First-principles data

Formula & Space group & Theory & Result & measured \\
\hline
MgMo2O7 & C2 & HSE06 hybrid DFT & computed lowest direct bandgap 5.22 eV & - \\
copper monoxide & Cccm & HSE06 hybrid DFT & computed lowest direct bandgap 2.80 eV; density ρ 6.71 g/cc; formation energy ΔE$_{cp}$ relative to the most competing phases 90 meV atom⁻¹ & CuO (tenorite, C2/c): density 6.4 g/cm³ \\
ordered BiTe$_{0.5}$Se$_{2.5}$ & P$\bar{1}$ & r2SCAN meta-GGA & computed lowest direct bandgap 0.91 eV & - \\
PtVSbS6 & P-1 & HSE06+D3 & computed lowest direct bandgap 1.50 eV; density ρ 5.39 g/cc & - \\